Computed values

| compound | symmetry | functional | result |
|---|---|---|---|
| TaSi₂N₄ | R3m, rhombohedral | r2SCAN meta-GGA | density 6.26 g/cc; energy relative to competing phases 108 meV/atom |
| AgRb₂I | P4/mmm, tetragonal | r2SCAN+rVV10 | theoretical band gap Eg 1.8 eV |
| SnPd₂Mg | Fm3̄m, cubic | r2SCAN meta-GGA | net magnetic moment μ 0.0 μB per atom |
| PtBr₂ | Pnnm, orthorhombic | r2SCAN meta-GGA | net magnetic moment μ 0.0 μB per atom |